DFT results

| Crystal | Symmetry | measured | Theory | Result |
|---|---|---|---|---|
| LiUO3F | #62 | - | r2SCAN+D4 | density 5.06 g/cm³; energy above competing phases 105 meV/atom |
| hP12-WB2 | - | WB2 (hexagonal): density = 12.75 g/cm³ | DFT (r2SCAN) | density 12.46 g/cm³; cohesive energy 7.10 eV/atom; states at Fermi level 0.25 per eV per atom |
| Ni7Pt2B8 | #12 | - | DFT (r2SCAN) | density 9.90 g/cm³; energy above competing phases 48 meV/atom; cohesive energy 5.70 eV/atom; states at Fermi level 0.27 per eV per atom |
| GdAgMg14Se16 | #42 | - | DFT (r2SCAN) | density 4.60 g/cm³; energy above competing phases 147 meV/atom |